Simulation summary

HSE06 run on orthorhombic SrNi2ZnF8(1 0 0) surface (space group Cmmm, orthorhombic), 10.2 Å film finished: surface energy = 0.6 J/m2
LDA run on UAsS (space group P4/nmm), neutral S vacancy, 24-atom cell finished: density of states within about 0.4 eV of the Fermi level = 1.873 states/eV per atom, spin polarisation near the Fermi level = 58.77 %, net spin moment of the cell = 17.08 μB, largest spin moment on one atom = 1.828 μB
r2SCAN run on rhombohedral Cu2Cr3SbS8 (space group R-3m, rhombohedral), neutral Cu vacancy (VCu), 28-atom cell finished: mean outward shift of the defect site's first shell of neighbours = 0.003 Å, largest shift of a host atom = 0.102 Å
AM05 run on Bi2STeI2, neutral Bi vacancy (VBi) (next to 3 I, 2 S and 1 Te) in a sheet, 36-atom cell finished: theoretical gap between filled and empty levels = 0.295 eV
r2SCAN run on L12 VRh3, Sb-on-vanadium substitution (Sb_V), 1 in 8 finished: lattice constant a = 3.793 Å, mean distance from the doped site to its 12 nearest neighbours = 2.751 Å, change in volume per atom = 1.540 %
r2SCAN run on orthorhombic Ru5Si3 (space group Pbam, orthorhombic) finished: lattice constant a = 5.231 Å, lattice constant b = 9.783 Å, lattice constant c = 4.020 Å
BEEF-vdW run on orthorhombic Sr2Pd4Zn5 (space group Fmmm, orthorhombic) finished: density of states within about 0.4 eV of the Fermi level = 0.360 states/eV per atom
r2SCAN run on VPt6Pd (space group P4/mmm), neutral Pt vacancy (next to 8 Pt and 4 V), 32-atom cell, from the pure elements finished: defect formation energy = 1.1 eV
r2SCAN+rVV10 run on orthorhombic FeAl5(0 0 1) surface (space group Pmma, orthorhombic), 6.9 Å film finished: surface energy = 1.5 J/m2
PBEsol run on BaAs2Te2Se6 (space group P-1), neutral As vacancy, 33-atom cell finished: theoretical widest gap near the Fermi level = 0.201 eV, theoretical gap between filled and empty levels = 0.000 eV
MGGAC run on ScIn3N4 (space group R3m) finished: theoretical widest gap near the Fermi level = 0.853 eV, theoretical gap between filled and empty levels = 0.853 eV
r2SCAN run on trigonal Ca3AuAl3Ge2 (space group P31m, trigonal), neutral Ge antisite on the Al site (GeAl), 27-atom cell finished: mean outward shift of the defect site's first shell of neighbours = 0.014 Å, largest shift of a host atom = 0.094 Å